Simulation summary

## As4 Be1 Ge2 Zn1 (I-4, No. 82), (1 0 0) slab, 13.8-Å-thick slab
r²SCAN results
ionization energy: 5.30 eV

## Cd1 Hg1 Mg2 Te4 (P3m1, No. 156), (11-20) slab, 6.9-Å-thick slab
SOGGA results
ionization energy: 5.43 eV